First-principles data

## Ni5AsSe2 in I4/mmm, No. 139
r2SCAN+rVV10 results
bulk modulus: 56 GPa

## NaInW2O8 in P2/c
r2SCAN shifted to the HSE06 gap results
refractive index at long wavelengths: 2.07
electronic permittivity: 4.28
refractive index at 589 nm: 2.12
birefringence at long wavelengths: 0.060
birefringence at 589 nm: 0.064
Abbe number: 28

## Cs3As2Br9 in P-3m1, No. 164
r2SCAN+rVV10 results
electron mass (in the ab plane): 0.36 m_e
electron mass (along c): 0.44 m_e

## Tl2YNpCl8 in P2/m, No. 10
r2SCAN+rVV10 results
effective density of valence states at 300 K: 8.2e+20 per cm³
distance to the next valence band of its spin: 0.15 eV
distance to the valence top of the other spin: 1.73 eV

## Mg6Pt2Au in P-3m1
r2SCAN results
interband ε2 (0.5 eV): 70
interband ε2 (0.75 eV): 47
interband ε2 (1 eV): 41
interband ε2 (1.25 eV): 34
interband ε2 (1.5 eV): 26
interband ε2 (2 eV): 13

## RbLaZnSe3 in Cmcm, No. 63
r2SCAN+rVV10 shifted to the HSE06 gap results
onset of direct absorption at 1 per μm: 3.19 eV
theoretical onset above band gap: 0.18 eV
onset of direct absorption at 10 per μm: 3.75 eV
direct absorption at 589 nm: 0.00 per μm
efficiency of an ideal solar cell 0.5 μm thick by direct absorption: 3.0 %

## Y4Ag3Au2 in P-3m1, No. 164
r2SCAN results
unscreened plasma energy of free electrons: 3.44 eV
least unscreened plasma energy over polarisations: 3.21 eV
lowest plasmon: 11.80 eV
plasmonic quality −ε1/ε2 at 633 nm: 0.61
sunlight absorbed by an opaque piece: 38 %
daylight through a 10 nm film: 42 %

## RuB4 in Pmmn, No. 59
r2SCAN results
energy of formation: -0.1 eV per atom

## Ti2Cr2C3 in C2/m
r2SCAN results
energy of formation: -0.5 eV per atom

## PS2 in P21, No. 4
r2SCAN+rVV10 results
mean Bader charge (P): 0.88 e
mean Bader charge (S): -0.44 e

## Sr2Sn3O8 in C2/m
r2SCAN results
electron density of states mass: 0.37 m_e
effective density of conduction states at 300 K: 5.7e+18 per cm³
distance to the next conduction band: 3.47 eV
hole mass: 5.1 m_e
hole density of states mass: 9.9 m_e
effective density of valence states at 300 K: 7.8e+20 per cm³

## La10Ge3Sb3 in P-62m
r2SCAN results
site moments (Ge): -0.07 μB

## Cs3Ce2AgSe6 in C2/m, No. 12
r2SCAN+rVV10 shifted to the HSE06 gap results
refractive index at 589 nm (at 4° from a): 1.84
refractive index at 589 nm (along b): 1.97
refractive index at 589 nm (nearly perpendicular to the ab plane): 2.49

## Ti5In2Al in I4/mmm, No. 139
r2SCAN results
largest spin moment within a sphere: 0.57 μB

## La2GeSi3 in Pmm2, No. 25
r2SCAN results
energy of formation: -0.7 eV per atom

## MnRh6Al5 in Cmmm
r2SCAN results
states at the Fermi level per eV per atom of its element (Mn 3d): 0.15
states at the Fermi level per eV per atom of its element (Rh 4d): 0.17
states at the Fermi level per eV per atom of its element (Al 3p): 0.089